DFT results

compound & space group & system & functional & remark & result \\
\hline
Zr₈Ru₃Pd & P4/mmm & at the lattice parameters of Ti₈Ru₃Pd & PET-OMat-S (machine-learned potential) & - & shear modulus (VRH average) 98.57 GPa; E_VRH 266.1 GPa; C11 442.5 GPa; C12 247.0 GPa; C13 234.5 GPa; C33 361.9 GPa \\
Ga₃Al₄P₆N & R3m & - & PET-MAD-S 1.6 (machine-learned potential) & - & shear modulus (VRH average) 48.07 GPa; E_VRH 121.8 GPa; C11 152.9 GPa; C12 60.01 GPa; C13 42.76 GPa; C33 186.3 GPa \\
TlRhSe₂ & R3̄m & - & PET-OMat-S (machine-learned potential) & - & shear modulus (VRH average) 20.85 GPa; E_VRH 54.31 GPa; C11 97.36 GPa; C12 28.22 GPa; C13 34.63 GPa; C33 46.72 GPa \\
KIrSe2 & R-3m & on the lattice of KIrS2 & MACE-MPA-0 (machine-learned potential) & - & shear modulus (VRH average) 34.97 GPa; E_VRH 94.04 GPa; C11 185.0 GPa; C12 90.55 GPa; C13 76.09 GPa; C33 103.9 GPa \\
CoNiCuAl₂ & P3m1 & - & PET-OMat-S (machine-learned potential) & - & shear modulus (VRH average) 55.10 GPa; E_VRH 145.6 GPa; C11 217.9 GPa; C12 110.4 GPa; C13 75.24 GPa; C33 265.9 GPa \\
VPt₃ & P6₃/mmc & - & SevenNet-0 (machine-learned potential) & - & shear modulus (VRH average) 56.68 GPa; E_VRH 158.6 GPa; structural energy difference relative to the Pm3̄m form -41.46 meV/atom; νH 0.399; polycrystalline longitudinal sound velocity 4.374 km s⁻¹; polycrystalline transverse sound velocity 1.794 km s⁻¹ \\
Cu2ZnGeS4 & Ama2 & - & PET-MAD-S 1.6 (machine-learned potential) & - & shear modulus (VRH average) 32.63 GPa; E_VRH 85.54 GPa; largest normal-mode wavenumber at the simulation cell's Brillouin-zone center 374.1 cm⁻¹; total-energy difference E − E(ordered I4̄2m) 4.328 meV/atom; νH 0.311; polycrystalline longitudinal sound velocity 5.197 km s⁻¹ \\
In5AlAs4Sb2 & P3m1 & - & PET-OMAD-S (machine-learned potential) & - & shear modulus (VRH average) 22.69 GPa; E_VRH 59.09 GPa; C11 82.50 GPa; C12 34.21 GPa; C13 30.14 GPa; C33 93.97 GPa \\
Ga₂InAs₂Sb & P3m1 & - & DFT (PBEsol) & doubtful: differences from other cells or methods may come from unequal k-meshes, smearings or other settings & shear modulus (VRH average) 30.73 GPa; E_VRH 78.26 GPa; C11 100.4 GPa; C12 38.69 GPa; C13 29.10 GPa; C33 124.3 GPa \\
SrLiP & P6₃/mmc & - & DFT (PBEsol) & - & shear modulus (VRH average) 39.28 GPa; E_VRH 92.54 GPa; C11 109.8 GPa; C12 21.07 GPa; C13 25.49 GPa \\
CrAu₃ & I4/mmm & - & PET-OMat-S (machine-learned potential) & - & shear modulus (VRH average) 27.99 GPa; E_VRH 76.40 GPa; νH 0.365; polycrystalline longitudinal sound velocity 2.910 km s⁻¹; polycrystalline transverse sound velocity 1.343 km s⁻¹; Debye temperature ΘD from the average sound velocity 174.5 K \\
PbGe₂SeTe₂ & I4/mmm & - & DFT (PBEsol) & - & shear modulus (VRH average) 18.93 GPa; E_VRH 50.84 GPa; C11 105.4 GPa; C12 57.26 GPa; C13 2.77 GPa \\
Tl₄CdHgS₄ & P2/m & - & r2SCAN meta-GGA & - & shear modulus (VRH average) 6.03 GPa; E_VRH 16.09 GPa; median energy of optical transitions 4.026 eV; νH 0.334; polycrystalline longitudinal sound velocity 1.819 km s⁻¹ \\
Ga₅N₄P & I4̄m2 & - & MACE-MPA-0 (machine-learned potential) & - & shear modulus (VRH average) 60.22 GPa; E_VRH 153.0 GPa; C11 202.4 GPa; C12 32.65 GPa; C13 88.16 GPa; C33 183.2 GPa \\
Y2ScAlN4 & C2/m & - & PET-OMat-S+D3(BJ) (machine-learned potential) & - & shear modulus (VRH average) 112.5 GPa; E_VRH 280.4 GPa; νH 0.246; polycrystalline longitudinal sound velocity 7.979 km s⁻¹; polycrystalline transverse sound velocity 4.632 km s⁻¹; Debye temperature ΘD from the average sound velocity 666.6 K \\
Al3B3P4As2 & P3m1 & - & DFT (PBEsol) & - & shear modulus (VRH average) 60.00 GPa; E_VRH 150.3 GPa; C11 175.6 GPa; C12 47.88 GPa; C13 55.67 GPa; C33 257.6 GPa \\